Computed values

At the r2SCAN-L level, tetragonal InPd$_{5}$Ge [P4/mmm] shows an electronic DOS in a window of about ±0.4 eV centered on the Fermi energy of 0.380 states/eV per atom.

According to DFT-r2SCAN, substitutional Re on the Al site in trigonal aluminium diboride [P$\bar{3}$m1] (1 in 18) has an electronic DOS in a window of about ±0.4 eV centered on the Fermi energy of 0.129 states/eV per atom.

At the DFT-HSE06 level, Ti substituting for Sn in A15 V3Sn [Pm-3n] (25% Ti) shows an electronic DOS in a window of about ±0.4 eV centered on the Fermi energy of 0.895 states/eV per atom.

At the DFT (LDA) level, monoclinic AlNi$_{6}$Te$_{2}$ [Cm] shows an electronic DOS in a window of about ±0.4 eV centered on the Fermi energy of 0.777 states/eV per atom.

At the BLYP level, substitutional Ag on the Mg site in cubic Bi$_{3}$Mg$_{4}$ [I$\bar{4}$3d] (6.25% Ag) shows an electronic DOS in a window of about ±0.4 eV centered on the Fermi energy of 0.313 states/eV per atom.

At the DFT-PBEsol level, rhombohedral NiPd$_{2}$Co$_{5}$ [R3m] shows an electronic DOS in a window of about ±0.4 eV centered on the Fermi energy of 1.111 states/eV per atom, a spin polarization near E$_{F}$ of -62.27 % and a largest on-site spin moment of 1.796 μB.

According to HSE12s, Bi substituting for Ge (site 1 of 2) in IrPd3Ge2Si2 [Pm] (1 in 8) has an electronic DOS in a window of about ±0.4 eV centered on the Fermi energy of 0.214 states/eV per atom.

According to DFT (LDA), AuCu6Sn5 [P-6m2] has an electronic DOS in a window of about ±0.4 eV centered on the Fermi energy of 0.375 states/eV per atom.

According to MN12-L, rock-salt scandium monoselenide [Fm$\bar{3}$m] has an electronic DOS in a window of about ±0.4 eV centered on the Fermi energy of 0.600 states/eV per atom.

According to HSE06+D3(BJ), triclinic ordered NbWS$_{3.5}$Te$_{0.5}$ [P1] has an electronic DOS in a window of about ±0.4 eV centered on the Fermi energy of 0.350 states/eV per atom.

At the DFT-HSE06 level, Re substituting for Ti (11-fold site) in Ti [P6/mmm] (1 in 36) shows an electronic DOS in a window of about ±0.4 eV centered on the Fermi energy of 0.637 states/eV per atom.

According to WC, Sr2PtZn7 [P-4m2] has an electronic DOS in a window of about ±0.4 eV centered on the Fermi energy of 0.468 states/eV per atom.